* NiSi [#59], Si-site Ga (GaSi), 1 in 16: DFT-r2SCAN ΔE<sub>sub</sub> 0.10 eV
* Nb3N [Pnma], (100) surface, 5.5 Å film: DFT-r2SCAN workfunction 3.67 eV
* NbPt<sub>5</sub>Cu<sub>2</sub> [#12], neutral antisite Pt on the Cu sublattice (PtCu), 32-atom cell: DFT-r2SCAN electronic DOS in a window of about ±0.4 eV centered on the Fermi energy 0.604 states/eV per atom
* Fe<sub>2</sub>Co<sub>4</sub>Ni<sub>3</sub>Pd [#1]: DFT-r2SCAN magnetic moment 1.53 Bohr magnetons per atom